Calculated properties

compound & space group & system & functional & remark & result \\
\hline
adsorbate-free Ir (111) facet & - & C atom (in C5H5Mg; bonded to H, 2 C and Mg; one of 5 alike) of reacted MgCp2 (split into C5H5Mg (on Ir) and C5H5 (on Ir)), θ = 0.98 nm⁻² & r²SCAN ΔSCF on r²SCAN+rVV10 geometries & not checked against measurements; other products may be lower; a charge-transfer final state, so the main line may lie higher & core-level C 1s binding-energy shift (relative to C bonded to H, 2 C and Mg in gaseous MgCp2, after adding the adsorbate-free surface's work function) -0.35 eV; final-state (screening) part of the C 1s shift (relative to C bonded to H, 2 C and Mg in gaseous MgCp2, after adding the adsorbate-free surface's work function) -1.54 eV \\
Si2 V1 & P6$_{2}$22 & S at an interstitial site (S$_{\mathrm{i}}$), S$_{2}$ partial pressure of 1 bar, provided no compound precipitates & r2SCAN & not checked against measurements & log10 of the solubility in S atoms per host atom (100 °C) -70.3; log10 of the solubility in S atoms per host atom (400 °C) -41.4; log10 of the solubility in S atoms per host atom (800 °C) -28.0 \\
dissociation of adsorbed AlH$_{3}$ into adsorbed AlH$_{2}$ and H on Pt(111) & - & - & rev-vdW-DF2 & this method missed its lab check & activation barrier from the adsorbed reactant 0.02 eV; energy of the transition state relative to the gas-phase reactant -3.52 eV \\
a-InGaZnO$_{4}$ functionalized with OH at 6.9 groups/nm² & - & C atom (in C12H33N4Zr; bonded to 3 H and C; one of 4 alike) of reacted Zr(NEtMe)4 (turned into C12H33N4Zr (with H from the slab, on Ga and O)), θ = 0.43 nm⁻² & r²SCAN+rVV10 & one small patch, and a learned potential made the glass; the surface is metastable, as it has a lower form; other products may be lower & bond length C-H 1.09 Å; bond length C-C 1.53 Å; height above the adsorbate-free surface's top heavy atom 4.6 Å \\
amorphous multicomponent oxide with In, Ga and Zn cations in a mole ratio of 5:1:6 & - & O atom (bonded to 1 In and 2 Zn; 3.53 Å from the defect) at interstitial H (charge -1; as a hydroxyl; nearest metals Zn at 2.5 Å, Zn at 2.6 Å, Ga at 2.6 Å, Zn at 2.7 Å and Zn at 3.0 Å) & HSE06 on r²SCAN geometries & such values missed their lab check; a learned potential made the glass; it may ionize in a larger cell; metals trap two of the electrons, and in HSE06 such forms are almost never as stable as charge +1; includes a lasting rearrangement of the glass & quadrupole coupling C_Q of ¹⁷O 5.14 MHz \\
H$_{3}$PO$_{4}$-mediated hydrolytic cleavage of the silicon–hydrogen bond of SiH$_{2}$(SiH$_{3}$)-H (a molecular model of silicon) in water & - & direct reaction in 1 M etchant without forming an adduct, 3 extra explicit solvent waters & ωB97M-V/SMD//B3LYP-D4 & this method missed its lab check; the change with temperature is unreliable & Gibbs energy barrier at 80 °C (largest rise from the reactants or any minimum reached first) 146.2 kJ/mol; log10 of the Eyring rate per bond in s⁻¹ (80 °C, 1 mol/L of etchant) -8.8; Gibbs energy barrier at 160 °C (largest rise from the reactants or any minimum reached first) 161.2 kJ/mol; log10 of the Eyring rate per bond in s⁻¹ (160 °C, 1 mol/L of etchant) -6.5 \\
Mg/W co-substituted AlN in the layered hexagonal phase, kept flat, with cation-site fractions of 37.5% and 12.5%, respectively & - & stress-free, Al$_{24}$Mg$_{18}$W$_{6}$N$_{48}$ SQS supercell, one configuration & r²SCAN+rVV10 & not checked against measurements; a structure wasn't relaxed in its final electronic state; a structure has almost no gap, so the k-mesh may be too coarse; sensitive to the k-mesh or electronic state & energy relative to the wurtzite phase 15.6 meV per formula unit \\
P21/c monoclinic phase of Hf$_{0.75}$Zr$_{0.25}$O$_{2}$ with Ge dopants occupying 3.12% of cation sites & - & stress-free, Hf$_{23}$Zr$_{8}$GeO$_{64}$ SQS supercell, one configuration & LDA & - & mean static permittivity (at fixed strain) 18.0; lowest principal static permittivity (at fixed strain) 14.9; middle principal static permittivity (at fixed strain) 18.6; highest principal static permittivity (at fixed strain) 20.7 \\
non-crystalline In-Ga oxide of metal composition In:Ga = 1:2 & - & O atom (of a hydroxyl; neighbours Ga at 1.96 Å (which has 5 O), In at 2.23 Å (6 O); H at 0.971 Å; 0.97 Å from the defect) at interstitial H (charge +1; as a hydroxyl; nearest metals Ga at 2.5 Å, Ga at 2.7 Å, Ga at 2.7 Å, In at 2.7 Å and Ga at 3.3 Å) & r2SCAN & such values missed their lab check; a learned potential made the glass; the sign means little, as η is near 1 & quadrupole coupling C_Q of ¹⁷O -6.91 MHz; field-gradient asymmetry η 0.96 \\
SiMe3F adsorbed on bare monoclinic HfO2(-111) & - & coverage 0.76 per nm², intact & ωB97M-V//r²SCAN+rVV10 & not checked against measurements; at best metastable, as a reacted form is lower in r2SCAN+rVV10 & adsorption energy (negative if bound) -1.16 eV \\
bare AlN(10-10) & - & surface N atom (bonded to 3 Al, and to Al of the adsorbate; level with the adsorbate-free surface's top heavy atom; one of 2 alike) beside reacted AlEt3 (split into C4H10Al (on Al and N) and C2H5 (on Al)), coverage 1.08 per nm² & HSE06 ΔSCF on r²SCAN+rVV10 geometries & its lab check passed, but had no case like this; other products may be lower & core-level N 1s binding energy (from the vacuum level of the adsorbate-free surface, calibrated to one measured line) 401.06 eV; core-level N 1s binding-energy shift (relative to the substrate's own line) -0.06 eV \\
cuprite (Cu$_{2}$O) & - & diffusion of interstitial N, path: the lowest for long-range travel, charge +1 & r2SCAN & a rival form or path lies close; the supercell may bias an open shell's anisotropy; not checked against measurements & slope of the migration barrier with tensile biaxial strain in the (001) plane (minimum over orientations) -16 meV/%; slope of the migration barrier with tensile biaxial strain in the (001) plane (maximum over orientations) 40 meV/%; slope of the migration barrier with tensile strain under uniaxial stress along [110] (minimum over orientations) -27 meV/%; slope of the migration barrier with tensile strain under uniaxial stress along [110] (maximum over orientations) 43 meV/% \\
BH$_{3}$* → BH$_{2}$* + H* on Ru(0001) precovered with 23.6 B/nm² & - & surface cell area 1.02 nm² & rev-vdW-DF2 & this method missed its lab check on clean surfaces' barriers; the layer has a lower arrangement that the search missed; the saddle has no imaginary mode on a rigid slab; counts from the reactant's rearranged layer; the top may be too high, as its layer is in a higher form than the reactant's; the search may have missed a lower arrangement of the layer & energy of the transition state relative to the gas-phase reactant -1.57 eV; energy of the transition state less that on the clean surface, both relative to the gas 1.13 eV \\
Ni3Si & Pm-3m & Hf migration by the vacancy mechanism, starting from Hf on Ni's site and a vacancy of Ni, whose lowest pair has Hf moved to Si's site & PBEsol on r²SCAN geometries & not checked against measurements; the host rearranges differently round the pair and the lone vacancy & solute-vacancy binding energy (positive if they attract) 0.59 eV \\
gas-phase dissociation V(NtBu)Br3 → V(NtBu)Br2 + Br & - & - & r²SCAN-D4//ωB97X-D3(BJ) & not checked against measurements; the double hybrid and the other functionals disagree & bond dissociation energy at 0 K 3.22 eV \\
ordered Hf$_{0.5}$Zr$_{0.5}$O$_{2}$ & Pc & Ge incorporated on the Hf sublattice (Ge$_{\mathrm{Hf}}$), total spin moment of 1 μB in the +1 charge state and 0 μB in the 0 charge state & r2SCAN & from an extrapolated curve; such values missed their lab check & relaxation energy (charge +1, from the geometry of charge 0) 1.00 eV; Huang Rhys factor (charge +1, from the geometry of charge 0) 33 \\
transition state of the gas-phase ligand exchange TaCp(CO)4 + AlCl3 → TaCl(CO)4 + AlCpCl2 & - & S = 0 pathway, step 1 of 2 & ωB97X-D3(BJ) & - & Al-C distance (bond that the reaction forms) 2.08 Å; Al-C Mayer bond order (bond that the reaction forms) 0.64 \\
Ru_Si in ScSi(010) (Sc-terminated, site depth 2.1 Å) & - & axes c < a < b & BEEF-vdW on rescaled rev-vdW-DF2 geometries & the same calculation in rev-vdW-DF2 missed its lab check on pure metals; run without spin, though it may be magnetic; reference state: run without spin, though it may be magnetic & segregation energy (from the like site 5.4 Å deep, negative if this site is favored) -0.17 eV \\
Si2 Ti1 & Cmcm & vacancy-assisted Be migration, on the Si site, paired with a V_Si, axes a < c < b & PBEsol on r²SCAN geometries & not checked against measurements; activation energies built on it missed their lab check & migration barrier (within the (010) plane) 0.96 eV; upper bound on the migration barrier (in all three dimensions) 1.73 eV; top of the highest hop in which the guest moves (above the lowest guest-vacancy pair) 0.96 eV \\
α-Al2O3 & R-3c & C on Al's site next to Ca on Al's site, charge -1, spin 1/2, about C1 symmetry, nucleus: Al with 6 O at 1.80 to 2.10 Å, 3.16 Å from the atom with the most spin & HSE06 & - & quadrupole coupling eQVzz/h of ²⁷Al 5.52 MHz; field-gradient asymmetry η 0.23; net spin on the atom (in its Voronoi cell) 0.007 electrons; net s spin on the atom (in its PAW sphere) 0.002 electrons; net p spin on the atom (in its PAW sphere) 0.003 electrons; net d spin on the atom (in its PAW sphere) 0.001 electrons \\
gas-phase reaction Ga(CH$_{3}$)(OH)$_{2}$ + H$_{2}$O → Ga(OH)$_{3}$ + CH$_{4}$ & - & - & ωB97X-D3(BJ) & - & reaction entropy at 298 K and 1 bar -28.7 J/(mol K); zero-point contribution to the reaction enthalpy 2.9 kJ/mol \\
H$_{2}$O(a) + O(a) → 2 OH(a) step at the NiAl(100) surface terminated by Al atoms & - & - & r²SCAN+rVV10//rev-vdW-DF2 & not checked against measurements & reaction energy (each species adsorbed separately) -1.22 eV \\
monoclinic ZrO$_{2}$ & P2$_{1}$/c & N incorporated on the O sublattice (N$_{\mathrm{O}}$), O site with 3 Zr ligands, mean bond length 2.09 Å, net spin moment 1 μB when the charge is 0 and 0 μB when it is -1, metastable geometry at charge -1 & r2SCAN & one charge is never the lowest (negative U); such barriers missed their lab check, and real ones can be far lower & classical capture barrier from the configuration-coordinate curves (electron capture at charge 0) 0.80 eV; Marcus capture barrier (electron capture at charge 0) 0.78 eV \\
the gas-phase dissociative ionization e⁻ + PH(NEt2)2 → P(NEt2)2⁺ + H + 2 e⁻ & - & - & PBE0-D3(BJ)//ωB97X-D3(BJ) & not checked against measurements & thermochemical threshold energy at 0 K 8.37 eV \\
amorphous In-Ga-Zn oxide (In:Ga:Zn = 1:1:4) & - & O atom (bonded to 1 Ga and 2 Zn; 3.33 Å from the defect) at an O vacancy (charge 0; the missing O was bonded to 4 Zn; nearest metals Zn at 1.6 Å, Zn at 1.9 Å, Zn at 1.9 Å, Zn at 3.0 Å and In at 3.6 Å) & r2SCAN & not checked against measurements; a learned potential made the glass; with the core hole its sign may differ & initial-state O 1s binding-energy shift (relative to its element's mean in the defect-free film) -0.04 eV; initial-state O 1s binding-energy shift (relative to the same atom without the defect) -0.01 eV \\
CH$_{3}$F* → CH$_{3}$* + F* on D0₂₃-ZrAl$_{3}$(110), Al-terminated & - & - & RPBE//rev-vdW-DF2 & not checked against measurements & reaction energy (each species adsorbed separately) -2.34 eV \\
Al1 Zr1 & Cmcm & O at a vacancy of Al near Al on Zr's site & r2SCAN & not checked against measurements; may not be converged with the cell's size; may depend on the cell's size & formation energy relative to that of interstitial O next to a vacancy of Zr -0.66 eV \\
Si$_{2}$Cl$_{6}$* dissociation to 2 SiCl$_{3}$* on Mo$_{3}$Si(110) (Si-terminated) with a preadsorbed CO coverage of 3.0 nm⁻² & - & surface cell area 1.35 nm² & r²SCAN+rVV10//rev-vdW-DF2 & the same calculation in rev-vdW-DF2 missed its lab check on clean surfaces' barriers; DFT didn't follow the whole path; it binds differently on the clean surface; the clean surface's value is doubtful & energy of the transition state less that on the clean surface, both relative to the gas 0.41 eV \\
(101)-oriented alpha-cristobalite SiO$_{2}$ with 4.9 Q3 Si-OH surface sites per nm² & - & band of the torsion of OH bonded to Si (one mode per cell) at the reacting site after the step Hf-O-H* + ZrCl4 → Hf-O-ZrCl3* + HCl (earlier: HfCl4 binds at O-H and loses Cl as HCl, then H2O replaces the grafted group's Cl with OH, releasing HCl (three times)), cell area 1.6 nm² & r²SCAN+rVV10 & the product may have lower forms; less sure, as it couples to atoms that were held & share of the named motion in the band 49 % \\
SiH$_{2}$Cl$_{2}$* → SiH$_{2}$Cl* + Cl* step on NiSi$_{2}$(111) with Si termination and 8.7 Cl per nm² preadsorbed & - & surface cell area 1.15 nm² & optB88-vdW//rev-vdW-DF2 & the same calculation in rev-vdW-DF2 missed its lab check on clean surfaces' barriers; the surface itself rearranges; the barrier may be too high, as the path starts above the reactants' lowest state; the layer rearranges into a higher form than its reference, and a lower one may exist & activation barrier from the adsorbed reactant 3.16 eV \\
argutite (GeO$_{2}$) & - & W incorporated on the Ge sublattice (W$_{\mathrm{Ge}}$), total spin moment of 0 μB in the +2 charge state and 1 μB in the +1 charge state & r2SCAN & such values missed their lab check & emission width at 0 K (electron capture at charge +2) 0.56 eV \\
aqueous cleavage of the Si-H bond of Si-H at a corner of a ten-atom cage cut from silicon and capped with H, as on a (111) face (a cluster model of silicon) by water (helped by H3PO4) & - & extra explicit waters: 3, etchant: 1 M, mechanism: associative & LC-ωPBE-D3(BJ)/SMD//B3LYP-D4 & this method missed its lab check & Gibbs energy of the reactant complex relative to the separated reactants (25 °C) 20.4 kJ/mol; Gibbs energy of the intermediate relative to the separated reactants (adduct, 25 °C) 158.0 kJ/mol; Gibbs energy of the second transition state relative to the separated reactants (Si-H breaks and 2 H transfers, 25 °C) 162.6 kJ/mol; Gibbs energy of the product complex relative to the separated reactants (25 °C) -15.0 kJ/mol \\